r2SCAN with HSE06 band edges gives Mn on Mg's site in Mg2HgZnS4 (I-42m) (remark: Its formation energy is below zero at every Fermi level, so either the crystal takes up this defect in bulk, or a competing phase that would limit it isn't listed) a spectral width of the emission at room temperature (e⁻ capture, initial q = +1) of 0.36 eV.

r2SCAN with HSE06 band edges predicts that a Cl-on-O substitution in Li2PdO2 (Immm) (remark: further charges may be stable) has a full width at half maximum of the emission band at room temperature for hole capture at charge 0 of 0.48 eV.

r2SCAN+rVV10 with HSE06 band edges predicts that a Sb-on-Ge substitution in β-germanium diselenide (P2_1/c) (site 4e at 0.16 0.5 0.3) has a spectral width of the emission at room temperature (e⁻ capture, initial q = +1) of 0.38 eV.

HSE06 predicts that a N-on-Se substitution in orthorhombic germanium selenide has a spectral width of the emission at room temperature (e⁻ capture, initial q = 0) of 0.34 eV.

r2SCAN with HSE06 band edges gives Sr on Ag's site in Ag2TeS3 (Cc) (site 4a at 0.0 0.28 0.46) a full width at half maximum of the emission band at room temperature for hole capture at charge -1 of 0.31 eV.

r2SCAN with HSE06 band edges gives F on O's site in Y3O4Br (Cmcm) (site 4c at 0 0.57 0.25) (remark: further charges may be stable) a full width at half maximum of the emission band at room temperature for hole capture at charge 0 of 0.64 eV.

r2SCAN with HSE06 band edges gives antisite Se on the Zn sublattice in ZnBe3Se4 (P-43m) (remark: further charges may be stable) a full width at half maximum of the emission band at room temperature for hole capture at charge -2 of 0.49 eV.

r2SCAN+rVV10 with HSE06 band edges predicts that an In vacancy in In2AlAs3 (I-4m2) (remark: further charges may be stable) has a full width at half maximum of the emission band at room temperature for hole capture at charge -1 of 0.27 eV.

HSE06 gives a F-on-O substitution in BaTi5O11 (barium pentatitanate) (P2_1/c) (site 4e at 0.21 0.57 0.67) (remark: further charges may be stable) a full width at half maximum of the emission band at room temperature for hole capture at charge 0 of 0.75 eV.

r2SCAN with HSE06 band edges predicts that a Cr-on-Zr substitution in Cs2ZrF6 (cesium hexafluorozirconate) (P-3m1) has a full width at half maximum of the emission band at room temperature for hole capture at charge -1 of 0.73 eV.

r2SCAN with HSE06 band edges predicts that a Ti-on-Nb substitution in monoclinic wolframite scandium niobate (remark: further charges may be stable) has a spectral width of the emission at room temperature (e⁻ capture, initial q = 0) of 0.68 eV.

r2SCAN with HSE06 band edges gives the vacancy in open-framework silicon (Si24) (Cmcm) (site 8f at 0 0.03 0.09) (remark: In silicon so small a cell misses the pairing of the vacancy's bonds, so +1 comes out stable, which it isn't, and in r2SCAN the levels were 0.4 eV off) a full width at half maximum of the emission band at room temperature for hole capture at charge -1 of 0.19 eV.

HSE06 gives Zn on C's site in 4H-SiC (P63mc) (site 2b at 1/3 2/3 0.44) (remark: further charges may be stable) a full width at half maximum of the emission band at room temperature for hole capture at charge 0 of 0.40 eV.

r2SCAN with HSE06 band edges gives Zr on Ho's site in Ho2Si4CN6 (P21/c) (site 4e at 0.16 0.09 0.42) (remark: further charges may be stable) a full width at half maximum of the emission band at room temperature for hole capture at charge 0 of 0.56 eV.

r2SCAN with HSE06 band edges predicts that a Li-on-Sr substitution in Sr3CaHf4O12 (Pm) (site 1a at 0.48 0 0.51) has a spectral width of the emission at room temperature (e⁻ capture, initial q = 0) of 0.64 eV.

r2SCAN with HSE06 band edges gives Co on Mg's site in MgHgSi2P4 (I-4) a full width at half maximum of the emission band at room temperature for hole capture at charge -1 of 0.26 eV.

r2SCAN with HSE06 band edges gives the H interstitial in Y6SeO12 (R-3) a full width at half maximum of the emission band at room temperature for hole capture at charge -1 of 0.55 eV.

r2SCAN+rVV10 with HSE06 band edges predicts that interstitial Ge in beta-GeS2 (P21/c) (remark: further charges may be stable) has a full width at half maximum of the emission band at room temperature for hole capture at charge +1 of 0.34 eV.

r2SCAN with HSE06 band edges predicts that a S-on-N substitution in Be2PN3 (Cmc2_1) (site 8b at 0.16 0.17 0.38) has a full width at half maximum of the emission band at room temperature for hole capture at charge 0 of 0.94 eV.

r2SCAN+rVV10 with HSE06 band edges predicts that Mg vacancy in CaAl2Si2-type BaMg2As2 (P-3m1) has a spectral width of the emission at room temperature (e⁻ capture, initial q = -1) of 0.29 eV.

r2SCAN+rVV10 with HSE06 band edges predicts that interstitial Si in GeSiS3 (P2_1/c) has a spectral width of the emission at room temperature (e⁻ capture, initial q = +2) of 0.46 eV.

r2SCAN+rVV10 with HSE06 band edges gives antisite Zn on the Sr sublattice in Sr2ZnP2 (Ibam) (remark: further charges may be stable) a full width at half maximum of the emission band at room temperature for hole capture at charge -2 of 0.31 eV.

r2SCAN with HSE06 band edges gives a Si-on-Sb substitution in double perovskite Ba2YSbO6 (Fm-3m) (remark: further charges may be stable) a spectral width of the emission at room temperature (e⁻ capture, initial q = 0) of 0.70 eV.

r2SCAN with HSE06 band edges gives F on O's site in Ca2Al2Hf2O9 (Pbcn) (site 8d at 0.01 0.23 0.93) (remark: further charges may be stable) a full width at half maximum of the emission band at room temperature for hole capture at charge 0 of 0.75 eV.